First-principles data

According to PBE0-D3(BJ) on r²SCAN+rVV10 geometries, the reaction Si-O + CH3OH → Si-OCH3 + H-O of one molecule with one Si-O bond in amorphous phase of SiO2 (at the bond with the most stable TS found) (remark: barely checked against measurements; a learned potential made the glass; probably about 0.2 eV too low, to judge by coupled cluster on molecules) has an activation barrier (from the molecule's lowest state beside the bond) of 0.50 eV.